| formula | symmetry | case | theory | result |
|---|---|---|---|---|
| Sc2Nb3Ge3 | Amm2, No. 38 | As replacing Ge (site 2 of 4), 1 in 12 | rev-vdW-DF2 | DOS within ~0.4 eV of EF 0.549 states/eV per atom |
| Zr3O | P6_322, No. 182 | (11-20) slab, 11.2 Å film | DFT (r2SCAN) | E_vac − EF 3.3 eV |